Simulation summary

Compound  System  Method  Remark  Result
hydroxylated α-cristobalite SiO₂(101) (4.9 OH/nm², single silanols)  etch step (*O)2SiF2 + H2(g) → (*O)SiHF2 + *OH (H2 breaking the Si-O back bond; once the site has reacted with 1 HF), simulation box with 1.63 nm² in-plane area  r²SCAN+rVV10  -  length of the new Si-H bond in the product 1.45 Å; length of the new O-H bond in the product 0.96 Å
amorphous InGaZnO4 with 6.9 OH per nm²  reaction OH* + BuSH → SBu* + H2O (BuSH = butanethiol), 1.16 nm² cell  r²SCAN+rVV10  not checked against measurements; one patch of a glass that a learned potential made; the slab has a lower form  reaction energy (from the separated reactants to the adsorbed products) -0.78 eV; reaction energy (from the separated reactants to the separated products) -0.42 eV; desorption energy of the gaseous product 0.36 eV